Simulation summary

* AgGa2 (P4/mmm): DFT (r2SCAN) (remark: metallic, and in good metals electrons carry most of the heat) B/G ratio 2.79, longitudinal elastic wave velocity (v$_{l}$) 3.77 km/s, sound velocity v$_{T}$ (shear mode) 1.86 km/s, mean sound speed 2.08 km/s, Debye temperature T$_{D}$ 237 K, lower limit of lattice thermal conductivity 0.61 W/m-K
* NiNb$_{5}$ (Cmmm): DFT (r2SCAN) (remark: metallic, and in good metals electrons carry most of the heat) B/G ratio 3.42, longitudinal elastic wave velocity (v$_{l}$) 5.41 km/s, sound velocity v$_{T}$ (shear mode) 2.48 km/s, mean sound speed 2.80 km/s, Debye temperature T$_{D}$ 325 K, lower limit of lattice thermal conductivity 0.88 W/m-K
* Co$_{2}$Ti$_{3}$Si$_{3}$ (Cmcm): DFT (r2SCAN) (remark: metallic, and in good metals electrons carry most of the heat) B/G ratio 1.70, longitudinal elastic wave velocity (v$_{l}$) 7.58 km/s, sound velocity v$_{T}$ (shear mode) 4.35 km/s, mean sound speed 4.83 km/s, Debye temperature T$_{D}$ 605 K, lower limit of lattice thermal conductivity 1.6 W/m-K
* NbRhSi (Pnma): DFT (r2SCAN) (remark: metallic, and in good metals electrons carry most of the heat) B/G ratio 1.92, longitudinal elastic wave velocity (v$_{l}$) 6.92 km/s, sound velocity v$_{T}$ (shear mode) 3.84 km/s, mean sound speed 4.27 km/s, Debye temperature T$_{D}$ 520 K, lower limit of lattice thermal conductivity 1.4 W/m-K
* Ga$_{3}$ZnRh$_{4}$Y$_{2}$ (P$\bar{4}$m2): DFT (r2SCAN) (remark: metallic, and in good metals electrons carry most of the heat) B/G ratio 5.04, longitudinal elastic wave velocity (v$_{l}$) 4.58 km/s, sound velocity v$_{T}$ (shear mode) 1.82 km/s, mean sound speed 2.06 km/s, Debye temperature T$_{D}$ 235 K, lower limit of lattice thermal conductivity 0.67 W/m-K
* CrNi15Al4 (P4/mmm): DFT (r2SCAN) (remark: metallic, and in good metals electrons carry most of the heat) B/G ratio 1.95, longitudinal elastic wave velocity (v$_{l}$) 6.55 km/s, sound velocity v$_{T}$ (shear mode) 3.61 km/s, mean sound speed 4.03 km/s, Debye temperature T$_{D}$ 540 K, lower limit of lattice thermal conductivity 1.6 W/m-K
* CdCu$_{2}$SiS$_{4}$ (I$\bar{4}$2m): DFT (r2SCAN) B/G ratio 2.62, longitudinal elastic wave velocity (v$_{l}$) 5.35 km/s, sound velocity v$_{T}$ (shear mode) 2.69 km/s, mean sound speed 3.02 km/s, Debye temperature T$_{D}$ 336 K, lower limit of lattice thermal conductivity 0.84 W/m-K
* RuMoNb$_{3}$ (Cmcm): DFT (r2SCAN) (remark: metallic, and in good metals electrons carry most of the heat) B/G ratio 2.32, longitudinal elastic wave velocity (v$_{l}$) 6.12 km/s, sound velocity v$_{T}$ (shear mode) 3.20 km/s, mean sound speed 3.58 km/s, Debye temperature T$_{D}$ 419 K, lower limit of lattice thermal conductivity 1.1 W/m-K
* Sc$_{6}$P$_{2}$S (P2$_{1}$/c): DFT (r2SCAN) (remark: metallic, and in good metals electrons carry most of the heat) B/G ratio 1.70, longitudinal elastic wave velocity (v$_{l}$) 6.48 km/s, sound velocity v$_{T}$ (shear mode) 3.72 km/s, mean sound speed 4.13 km/s, Debye temperature T$_{D}$ 453 K, lower limit of lattice thermal conductivity 1.1 W/m-K
* La$_{2}$SeS$_{2}$ (P$\bar{3}$m1): r²SCAN+rVV10 B/G ratio 2.57, longitudinal elastic wave velocity (v$_{l}$) 4.33 km/s, sound velocity v$_{T}$ (shear mode) 2.19 km/s, mean sound speed 2.46 km/s, Debye temperature T$_{D}$ 241 K, lower limit of lattice thermal conductivity 0.53 W/m-K
* Sn$_{12}$MgLa$_{4}$ (Im$\bar{3}$m): DFT (r2SCAN) (remark: metallic, and in good metals electrons carry most of the heat) B/G ratio 2.78, longitudinal elastic wave velocity (v$_{l}$) 3.47 km/s, sound velocity v$_{T}$ (shear mode) 1.71 km/s, mean sound speed 1.92 km/s, Debye temperature T$_{D}$ 189 K, lower limit of lattice thermal conductivity 0.42 W/m-K
* NbV2B (Cmcm): DFT (r2SCAN) (remark: metallic, and in good metals electrons carry most of the heat) B/G ratio 1.85, longitudinal elastic wave velocity (v$_{l}$) 7.55 km/s, sound velocity v$_{T}$ (shear mode) 4.23 km/s, mean sound speed 4.71 km/s, Debye temperature T$_{D}$ 604 K, lower limit of lattice thermal conductivity 1.7 W/m-K
* Ni$_{2}$MnMg$_{3}$ (Fd$\bar{3}$m): DFT (r2SCAN) (remark: metallic, and in good metals electrons carry most of the heat) B/G ratio 1.53, longitudinal elastic wave velocity (v$_{l}$) 5.74 km/s, sound velocity v$_{T}$ (shear mode) 3.39 km/s, mean sound speed 3.76 km/s, Debye temperature T$_{D}$ 447 K, lower limit of lattice thermal conductivity 1.1 W/m-K
* ZnPdSrSi$_{2}$ (I$\bar{4}$m2): DFT (r2SCAN) (remark: metallic, and in good metals electrons carry most of the heat) B/G ratio 1.72, longitudinal elastic wave velocity (v$_{l}$) 5.37 km/s, sound velocity v$_{T}$ (shear mode) 3.07 km/s, mean sound speed 3.41 km/s, Debye temperature T$_{D}$ 384 K, lower limit of lattice thermal conductivity 0.92 W/m-K
* La3Au2Sn4 (C2/m): DFT (r2SCAN) (remark: metallic, and in good metals electrons carry most of the heat) B/G ratio 2.01, longitudinal elastic wave velocity (v$_{l}$) 3.61 km/s, sound velocity v$_{T}$ (shear mode) 1.98 km/s, mean sound speed 2.20 km/s, Debye temperature T$_{D}$ 216 K, lower limit of lattice thermal conductivity 0.45 W/m-K
* B2 AuTm: DFT (r2SCAN) (remark: metallic, and in good metals electrons carry most of the heat) B/G ratio 2.72, longitudinal elastic wave velocity (v$_{l}$) 3.34 km/s, sound velocity v$_{T}$ (shear mode) 1.66 km/s, mean sound speed 1.87 km/s, Debye temperature T$_{D}$ 199 K, lower limit of lattice thermal conductivity 0.48 W/m-K
* Co$_{4}$ScBaP$_{4}$ (P4/mmm): DFT (r2SCAN) (remark: metallic, and in good metals electrons carry most of the heat) B/G ratio 1.56, longitudinal elastic wave velocity (v$_{l}$) 5.89 km/s, sound velocity v$_{T}$ (shear mode) 3.46 km/s, mean sound speed 3.84 km/s, Debye temperature T$_{D}$ 461 K, lower limit of lattice thermal conductivity 1.2 W/m-K
* Ru$_{2}$P (Pnma): DFT (r2SCAN) (remark: metallic, and in good metals electrons carry most of the heat) B/G ratio 3.48, longitudinal elastic wave velocity (v$_{l}$) 5.99 km/s, sound velocity v$_{T}$ (shear mode) 2.73 km/s, mean sound speed 3.08 km/s, Debye temperature T$_{D}$ 388 K, lower limit of lattice thermal conductivity 1.1 W/m-K
* MnAlTeO6 (C2/c, no. 15): r²SCAN+U B/G ratio 2.00, longitudinal elastic wave velocity (v$_{l}$) 7.09 km/s, sound velocity v$_{T}$ (shear mode) 3.89 km/s, mean sound speed 4.33 km/s, Debye temperature T$_{D}$ 593 K, lower limit of lattice thermal conductivity 1.7 W/m-K
* LaScCu2Sn2 (P-3m1): DFT (r2SCAN) (remark: metallic, and in good metals electrons carry most of the heat) B/G ratio 1.63, longitudinal elastic wave velocity (v$_{l}$) 4.62 km/s, sound velocity v$_{T}$ (shear mode) 2.69 km/s, mean sound speed 2.98 km/s, Debye temperature T$_{D}$ 317 K, lower limit of lattice thermal conductivity 0.71 W/m-K
* ZrTiMoPt (F-43m): DFT (r2SCAN) (remark: metallic, and in good metals electrons carry most of the heat) B/G ratio 2.32, longitudinal elastic wave velocity (v$_{l}$) 5.28 km/s, sound velocity v$_{T}$ (shear mode) 2.76 km/s, mean sound speed 3.09 km/s, Debye temperature T$_{D}$ 359 K, lower limit of lattice thermal conductivity 0.92 W/m-K
* Ti5ZnSb2 (I4/mcm): DFT (r2SCAN) (remark: metallic, and in good metals electrons carry most of the heat) B/G ratio 1.76, longitudinal elastic wave velocity (v$_{l}$) 5.85 km/s, sound velocity v$_{T}$ (shear mode) 3.32 km/s, mean sound speed 3.69 km/s, Debye temperature T$_{D}$ 423 K, lower limit of lattice thermal conductivity 1.0 W/m-K
* Ni$_{2}$BaN$_{4}$ (Cmmm): DFT (r2SCAN) (remark: metallic, and in good metals electrons carry most of the heat) B/G ratio 2.22, longitudinal elastic wave velocity (v$_{l}$) 5.37 km/s, sound velocity v$_{T}$ (shear mode) 2.85 km/s, mean sound speed 3.19 km/s, Debye temperature T$_{D}$ 385 K, lower limit of lattice thermal conductivity 1.0 W/m-K
* Sn$_{2}$PdRhLa (P4/nmm): DFT (r2SCAN) (remark: metallic, and in good metals electrons carry most of the heat) B/G ratio 2.94, longitudinal elastic wave velocity (v$_{l}$) 4.26 km/s, sound velocity v$_{T}$ (shear mode) 2.06 km/s, mean sound speed 2.32 km/s, Debye temperature T$_{D}$ 245 K, lower limit of lattice thermal conductivity 0.59 W/m-K